DFT results

r²SCAN gives MgCd2S3 in Cmc21 a density of 3.91 g/cm³, an energy above competing phases of 8 meV/atom and a cohesive energy of 3.21 eV/atom.

HSE predicts that Lu3AlO6 in R-3 has a calculated least direct gap of 6.31 eV.

a model fitted to full electron-phonon transport (PBEsol, on bands fitted to HSE06's) predicts that BaHgO2 in R-3m (remark: not converged) has a best power factor with electrons, as a mean over directions, by a model fitted to full matrix elements of 6.1 μW/(cm K²).

r2SCAN+U predicts that NiNb2Te2O10 in P-1 has a net magnetic moment of 0.0 μB/atom.

GGA-PBEsol gives YAgSn in P63mc a phonon-limited resistivity at 300 K of 27 μΩ cm.

Boltzmann equation in r2SCAN predicts that MgCd3S4 in P-43m (temperature: 300) has a mean lattice thermal conductivity in r2SCAN at 300 K of 8.94 W/(m K), a lattice thermal conductivity in its worst direction at 300 K by the Boltzmann equation in r2SCAN of 8.94 W/(m K), a ratio of the best direction's lattice thermal conductivity to the worst's at 300 K by the Boltzmann equation in r2SCAN of 1.00, a mean width of the phonons, as a share of their frequency, at 300 K by the Boltzmann equation in r2SCAN of 1.45 % and a share of the lattice thermal conductivity that is tunnelling between modes at 300 K by the Boltzmann equation in r2SCAN of 1.52 %.

r2SCAN+rVV10 gives the (013) surface of MoPt2 in Immm a work function of 5.2 eV.

r2SCAN+rVV10 predicts that the (011) surface of In3SbTe2 in Immm has a work function of 4.4 eV.

r2SCAN+U predicts that alpha-MnMoO4 (gap: own, wavelength: 589, thickness: 100) has a calculated height of the onset of absorption above the band gap of 0.14 eV, a calculated Kane energy of the transition across the least direct gap of 0.00 eV, a refractive index at 589 nm of 2.29 and a birefringence at 589 nm of 0.091. Experimentally, it has a refractive index of 2.11 (mean index, strongly birefringent).

r2SCAN+rVV10 gives the (111) surface of In7GeIrO8 in F-43m a surface energy of 0.8 J/m2.

r²SCAN predicts that La2GeCl2 in P-3m1 has a density of 4.59 g/cm³, an energy above competing phases of -15 meV/atom and a cohesive energy of 4.85 eV/atom.

isotropic Eliashberg theory in r2SCAN gives Cu5In in P-62m a superconducting temperature by isotropic Eliashberg theory of 0.0 K.

r²SCAN predicts that MgCr2B6 in Immm has a density of 3.99 g/cm³, a cohesive energy of 5.33 eV/atom and a states at Fermi level of 0.37 per eV per atom.

r²SCAN predicts that the (331) surface of Cd2Zn in Fm-3m has a surface energy of 0.7 J/m2.

r2SCAN+U gives BiCu3Co4O12 in Im-3 a bulk modulus of 243 GPa.

r2SCAN+DMFT at 600 K with J = 0.2 eV and a fixed double counting, paramagnetic, from the conductivity under 0.5 eV predicts that MnSn2 in I4/mcm (j: 0.2, double counting: fixed, bands: r2scan, kelvin: 600, wavelength: 5000) has a plasma energy of the conductivity under 0.5 eV by DMFT of 3.82 eV.